Simulation summary

compound	case	method	remark	QCC C_Q for In-115 [MHz]
InGaZnO4 (amorphous, low density, 4.75 g/cm³)	In atom (bonded to 5 O; 3.73 Å from the defect) at interstitial H (charge -1; as H on metal; nearest metals Ga at 1.6 Å, In at 2.6 Å, Zn at 2.7 Å, In at 3.4 Å and Ga at 3.6 Å)	LAK on r2SCAN geometries	such values missed their lab check, which had only other elements; a learned potential made the glass; usually not the lowest form at this charge	-158